Sc3RhGa3Si2 (P31m), Zr substituting for Sc, 1 in 9 by HSE06 (remark: doubtful: it includes the strain energy of another functional's geometry) → substitution energy 0.30 eV
Al₂Cu₂NiPtTi₂ (P4̄m2, #115), Mn(Ti), 1 in 8 by r2SCAN → substitution energy 0.92 eV